Computed values

Within ωB97M-V//ωB97X-D3(BJ), the gas-phase dissociation WF6(thf) → WF6 + THF (thf: tetrahydrofuran) (remark: not checked against measurements) is found to have a bond strength (BDE, 0 K) of 0.28 eV.
An H atom (neighbours Ga at 1.58 Å (which has 3 O), Zn at 2.10 Å (4 O); nearest O at 2.49 and 2.60 Å) at interstitial H (charge -1; as H on metal; nearest metals Ga at 1.6 Å, Zn at 2.1 Å, Zn at 2.8 Å, Ga at 2.9 Å and Zn at 3.5 Å) in amorphous gallium-zinc oxide (2:1 Ga:Zn) was studied in HSE06 on r²SCAN geometries (remark: such values missed their lab check, which had only other elements; a learned potential made the glass; usually not the lowest form at this charge; includes a lasting rearrangement of the glass), where its ²H quadrupolar coupling constant (C_Q) equals 0.069 MHz and its η (EFG) equals 0.16.
Within G0W0@ωB97X-D3(BJ)//ωB97X-D3(BJ), gaseous Zn(OH)(Me-amd) (name: (N,N'-dimethylacetamidinato)(hydroxo)zinc) (remark: not checked against measurements) is found to have a binding energy of occupied level 8 counted down from the HOMO, degenerate levels counted once of 14.2 eV, a binding energy of occupied level 9 counted down from the HOMO, degenerate levels counted once of 14.2 eV, a binding energy of occupied level 10 counted down from the HOMO, degenerate levels counted once of 14.5 eV, a binding energy of occupied level 11 counted down from the HOMO, degenerate levels counted once of 14.6 eV, a binding energy of occupied level 12 counted down from the HOMO, degenerate levels counted once of 14.9 eV and a binding energy of occupied level 13 counted down from the HOMO, degenerate levels counted once of 15.8 eV.
the gas-phase protolysis Ta(CH3)3Cl2 + CH3CH2OH → Ta(CH3CH2O)(CH3)2Cl2 + CH4 was studied in ωB97X-D3(BJ), where its R_Ta–C (reacting bond in reactant 1) equals 2.14 Å, its Mayer bond order (MBO) of the reactive Ta–C bond in the first reactant equals 1.10, its first reactant's Hirshfeld charge on tantalum equals 0.68 e, its H–O interatomic distance for the bond undergoing reaction in the second reactant equals 0.96 Å and its Mayer bond order of the second reactant's reacting hydrogen–oxygen bond equals 0.98.
Within r²SCAN ΔSCF on HSE06 geometries, a C atom (bonded to 1 H at 1.11 Å and 3 Si at 1.92 to 1.93 Å; bonded to the added H; 2.3 Å into the 4H-SiC from the interface) at interstitial H (charge +1; 3.3 Å into the 4H-SiC from the interface) in a stack of model of the nitrided SiO2–4H-SiC(11-20) interface (remark: atoms' shifts narrowly missed their lab check; one small model of the interface) is found to have a C 1s CLS vs. the mean BE inside defect-free 4H-SiC of 1.69 eV.
Within RPBE, one Co atom coadsorbed with 0.25 monolayer of N on Cu(100) (remark: not checked against measurements; the adatom is metastable, as it's lower once it enters or rearranges the surface; the added element's arrangement is assumed) is found to have a minimum activation energy for surface diffusion by hopping of 0.406 eV.
Vacancy-mediated migration of Bi in vanadium nitride (space group P-6m2) (occupying the V lattice site, associated with a missing V atom) was studied in RPBE on r²SCAN geometries (remark: the same calculation in r2SCAN missed its lab check; a structure wasn't relaxed in its final electronic state), where its Q at fixed vacancy concentration equals 1.81 eV.
A C atom (in C6MoO5; bonded to O and Mo; C-O 1.18 Å, C-Mo 2.02 Å) of reacted Mo(CO)6 (split into C6MoO5 (on Si and Ti) and O (on Si and Ti)) on TiSi2(001) (Strukturbericht C54, clean surface) (surface coverage 0.64 nm⁻²) was studied in r²SCAN on r²SCAN+rVV10 geometries (remark: the thin slab distorts; the surface is metastable, as it has a lower form; other products may be lower), where its atoms-in-molecules (AIM) charge on C in the ground state equals 0.81 e, its final-state partial charge on C from Bader analysis, including the charge of the core hole equals 0.14 e and its increase in the adsorbate's Bader electron population with the core hole (an overestimate of the charge transfer) equals 0.94.
the gas-phase ligand exchange Ni(CH2CHCH2)Cp + In(CH3)3 → Ni(CH3)Cp + In(CH2CHCH2)(CH3)2 was studied in ωB97M-V//ωB97X-D3(BJ) (remark: not checked against measurements), where its enthalpy change of the reaction at 298 K equals 102.9 kJ mol⁻¹, its Gibbs free energy change for the reaction at 100 °C and 1 bar equals 87.1 kJ mol⁻¹, its Gibbs free energy change for the reaction at 200 °C and 1 bar equals 83.4 kJ mol⁻¹, its Gibbs free energy change for the reaction at 300 °C and 1 bar equals 79.7 kJ mol⁻¹ and its Gibbs free energy change for the reaction at 400 °C and 1 bar equals 76.1 kJ mol⁻¹.
Within r²SCAN, In substituting for C in tungsten carbide (space group P-6m2) (Δμi ≤ 0 and vacancy E_f ≥ 0 as the only bounds on the rich limits, no limits from other compounds) (remark: not checked against measurements) is found to have a solution energy of In under W-rich conditions, relative to bulk In of 10.63 eV and a solution energy of In under C-rich conditions, relative to bulk In of 11.09 eV.
Within r²SCAN+rVV10, a slab model of the monoclinic HfO2 (001) surface (P21/c, free-standing, 6 cation layers) (2×1 cell, bare, 2 Sm on Hf sites and 1 O vacancy per 53 Å² cell, dopants in the middle layers) (remark: not checked against measurements; the doped film is only metastable) is found to have a mean change on doping in the bond vectors of cation layer 1, counted from the surface, mean of both faces of 0.08 Å, a mean change on doping in the bond vectors of cation layer 2, counted from the surface, mean of both faces of 0.14 Å and a mean change on doping in the bond vectors of cation layer 3, counted from the surface, mean of both faces of 0.38 Å.
The band of the N-H stretch of hydrogen-bonded NH bonded to two Si (one mode per cell) at the reacting site after the step N-HfCl(NH2)2* + NH3 → N-Hf(NH2)3* + HCl (earlier: HfCl4 binds at N-H and loses Cl as HCl, then NH3 replaces the grafted group's Cl with NH2, releasing HCl (twice)) on β-Si3N4(0001) with 6.0 NH2/nm² and 6.0 NH/nm² (cell area 1.5 nm²) was studied in GGA-PBEsol (remark: not checked against measurements; the product may have lower forms; rough, from few k-points), where its in-plane IR intensity per cell (x + y) equals 1700 km/mol.